At the PBEsol on HSE06 geometries level, Be on C's site next to Be on C's site in C in Fd-3m (charge +1, spin 1/2, about Cs symmetry, nucleus: C with 3 C at 1.50 to 1.53 Å and 1 Be at 1.86 Å, 2.71 Å from the atom with the most spin, mean of 2 alike) shows an isotropic ¹³C hyperfine coupling a of 18.3 MHz, an axial ¹³C hyperfine coupling b (A∥ = a + 2b) of 8.43 MHz and a net spin on the atom (in its Voronoi cell) of 0.070 electrons.